Calculated properties

Crystal & Symmetry & Theory & Result \\
\hline
Ga1 N4 P1 Zn2 & I-4 & optPBE-vdW & Debye temperature from elastic constants 640.7 K \\
La2 Pt1 Se1 & P4/mmm & hybrid DFT (HSE06) & mean atomic volume 28 A^3/atom \\
Al2 Rh1 Ti1 & P-6m2 & LAK & mean atomic volume 16 A^3/atom \\
Hf1 Hg1 N2 & R-3m & DFT (r2SCAN) & mean atomic volume 15 A^3/atom \\